DFT results

When ordered CsPbCl1.5I0.5Br (Pmm2) (+1% biaxial strain in the (001) plane) is calculated with GGA-PBE, the electron effective mass is 0.23 m_e.

When ordered W0.75Mo0.25O3 (I4mm) is calculated with r²SCAN (remark: doubtful), the electron effective mass is 0.27 m_e.

We ran r²SCAN on ScCu3In2O6 (C2/m) (+1.5% uniaxial strain along [010]) and found that its electron effective mass is 0.56 m_e.

When Ba2CaWS6 (I4/m) is calculated with GGA-PBEsol (remark: doubtful: the gap is so narrow that the bands may be inverted), the electron effective mass is 0.39 m_e.